Calculated properties

Sr5Au5Zn2 in C2/m by r²SCAN -> optical reflectivity R at 450 nm 53 %, optical reflectivity R at 550 nm 52 %, optical reflectivity R at 633 nm 58 %, optical reflectivity R at 650 nm 60 %
BaGa2HfCl8 in P2/m by r²SCAN+rVV10 -> calculated lowest direct bandgap including spin-orbit interaction 2.91 eV
InGeBr3 in Cmcm by r²SCAN+rVV10 shifted to the HSE06 gap -> refractive index at 589 nm for light polarized along a 2.84, n (E ∥ b, λ = 589 nm) 2.73, real part of the refractive index for E ∥ c at 589 nm 2.99
Ba2CePuO6 in P21/c by r²SCAN -> effective density of states for holes at T = 300 K 4.9e+20 cm^-3, splitting between the top valence band and the next same-spin band 0.00 eV, energy distance to the opposite-spin VBM 1.67 eV
Y3RuGa3 in C2/m by r²SCAN -> ρ × λ (worst axis) 56.1 ×10⁻¹⁶ Ω m²
SmCdTl in P63/mmc by r²SCAN (remark: 4f moments left out) -> logarithmic derivative of the magnetic moment with respect to volume -2.45, bulk modulus (K) 59.3 GPa
Ti2CTe2 in P-3m1 by r²SCAN+rVV10 -> CIELAB lightness L* 73, CIELAB red-green coordinate a* -3, CIELAB yellow-blue coordinate b* 0.00, C* 3
Ca4P2Se in Fd-3m by r²SCAN+rVV10 -> electron effective mass m* 0.51 m_0